Computed values

rev-vdW-DF2 predicts that the step CH₃OH* → CH₃* + OH* on the (321) surface of molybdenum precovered with 1.2 PhEt per nm² (1.67 nm² cell, PhEt: ethylbenzene) (remark: this method missed its lab check on clean surfaces' barriers; any barrier to entering the layer is left out) has an energy of the activated complex relative to the reactant in the gas phase of -0.14 eV.
r²SCAN+rVV10//rev-vdW-DF2 predicts that the reaction AlH3(N(CH3)3)* → AlH2(N(CH3)3)* + H* on Al-terminated γ-TiAl(110) precovered with 7.3 Br per nm² (1.37 nm² cell) (remark: the same calculation in rev-vdW-DF2 missed its lab check on clean surfaces' barriers; the layer has a lower arrangement that the search missed; the surface itself rearranges; counts from the reactant's rearranged layer; the top may be too high, as its layer is in a higher form than the reactant's; may include a further rebuilding of the surface; any barrier to entering the layer is left out; the slab's lower magnetic state isn't used) has an energy of the activated complex relative to the reactant in the gas phase of -1.94 eV.
r²SCAN+rVV10//rev-vdW-DF2 gives the reaction AlH3(N(CH3)3)* → AlH2(N(CH3)3)* + H* on Al/Sc-terminated Al3Sc(111) precovered with 2.5 (MeCp) per nm² (2.03 nm² cell) (remark: the same calculation in rev-vdW-DF2 missed its lab check on clean surfaces' barriers; the surface itself rearranges; may include a further rebuilding of the surface) an energy of the activated complex relative to the reactant in the gas phase of -0.70 eV.
optB88-vdW//rev-vdW-DF2 predicts that the reaction Ru(CH2CHCHCH2)(PhEt)* → Ru(CH2CHCHCH2)* + PhEt* on Ru(0001) precovered with 7.5 O per nm² (1.59 nm² cell, PhEt: ethylbenzene) (remark: the same calculation in rev-vdW-DF2 missed its lab check on clean surfaces' barriers; the saddle is mainly another motion than the bond's breaking) has an energy of the activated complex relative to the reactant in the gas phase of -2.34 eV and an E_TS(covered) − E_TS(clean), both relative to the gas phase of 0.80 eV.
r²SCAN+rVV10//rev-vdW-DF2 gives the reaction N2H4* → 2 NH2* on Ir(111) precovered with 2.9 PF3 per nm² (1.03 nm² cell) (remark: the same calculation in rev-vdW-DF2 missed its lab check on clean surfaces' barriers; the barrier may be too low, as DFT didn't follow the whole path; any barrier to entering the layer is left out) an energy of the activated complex relative to the reactant in the gas phase of -1.61 eV.
optB88-vdW//rev-vdW-DF2 predicts that the reaction RuO₄* → RuO₃* + O* on Ru/Si-terminated CsCl-type RuSi(110) with 4.1 N(CH₃)₂ per nm² preadsorbed (0.97 nm² cell) (remark: the same calculation in rev-vdW-DF2 missed its lab check on clean surfaces' barriers; the surface itself rearranges; the layer rearranges into a higher form than its reference, and a lower one may exist; only an estimate, as no saddle converged) has an energy of the activated complex relative to the reactant in the gas phase of -3.39 eV and an E_TS(covered) − E_TS(clean), both relative to the gas phase of 0.80 eV.
r²SCAN+rVV10//rev-vdW-DF2 gives the reaction RhCp(CO)2* → Rh(cyclo[CCHCHCHCH])(CO)2* + H* on Rh(211) precovered with 7.9 NH per nm² (1.78 nm² cell) (remark: the same calculation in rev-vdW-DF2 missed its lab check on clean surfaces' barriers; the barrier may be too low, as DFT didn't follow the whole path; DFT didn't follow the whole path; the saddle is mainly another motion than the bond's breaking; the slab's lower magnetic state isn't used) an energy of the activated complex relative to the reactant in the gas phase of -2.61 eV.
RPBE//rev-vdW-DF2 predicts that the reaction Ru(EtCp)2* → Ru(EtCp)* + (EtCp)* on Al-terminated RuAl(100) precovered with 2.5 CH3 per nm² (1.61 nm² cell) (remark: the saddle has no imaginary mode on a rigid slab; DFT didn't follow the whole path) has an energy of the activated complex relative to the reactant in the gas phase of 2.92 eV.
rev-vdW-DF2 predicts that the reaction SiH4* → SiH3* + H* on Si-terminated CoSi2(111) precovered with 2.7 Me-amd per nm² (1.49 nm² cell, Me-amd: N,N'-dimethylacetamidinate) (remark: this method missed its lab check on clean surfaces' barriers; the layer has a lower arrangement that the search missed; counts from the reactant's rearranged layer) has an energy of the activated complex relative to the reactant in the gas phase of 0.35 eV.
RPBE//rev-vdW-DF2 predicts that dissociation of adsorbed cyclo[CH₂CH₂CH₂CH₂CH₂CH₂] into cyclo[CH₂CH₂CH₂CH₂CH₂CH]* and H* on Si/Ti-terminated Ti₅Si₃(0001) (remark: the program warned about an electronic state) has an energy of the activated complex relative to the reactant in the gas phase of 1.07 eV.
r²SCAN+rVV10//rev-vdW-DF2 gives Cl loss from adsorbed Al(CH₃)₂Cl to give Al(CH₃)₂* and Cl* on the Al/Rh termination of RhAl(110) after preadsorption of 11.9 F atoms nm⁻² (1.01 nm² cell) (remark: the same calculation in rev-vdW-DF2 missed its lab check on clean surfaces' barriers; the layer has a lower arrangement that the search missed; the surface itself rearranges; may include a further rebuilding of the surface; any barrier to entering the layer is left out) an energy of the activated complex relative to the reactant in the gas phase of -1.62 eV.
r²SCAN+rVV10//rev-vdW-DF2 gives the reaction TaBr5* → TaBr4* + Br* on Si-terminated TaSi2(10-12) precovered with 6.5 CH3 per nm² (1.53 nm² cell) (remark: the same calculation in rev-vdW-DF2 missed its lab check on clean surfaces' barriers; the saddle has no imaginary mode on a rigid slab; the surface itself rearranges; the layer rearranges into a higher form than its reference, and a lower one may exist; getting through the layer probably has a higher barrier) an energy of the activated complex relative to the reactant in the gas phase of -0.51 eV.